Within HSEsol, orthorhombic BiMg2O2(PO4) (Cmcm) is found to have a theoretical Eg of 5.04 eV.
Within GGA-PBEsol, orthorhombic Li3Mg2Cr3O8 (F222) is found to have a total magnetic moment per atom of 0.00 Bohr magnetons per atom.
Within r²SCAN, tetragonal MnFeCo2 (P4/mmm) is found to have a crystal density of 8.27 g cm⁻³, a cohesion energy of 4.54 eV/atom and a density of states at the Fermi level of 0.32 per eV per atom.
tetragonal KClF4 (I4/mcm) was studied in HSE, where its theoretical smallest direct band-gap energy Eg,dir equals 5.57 eV.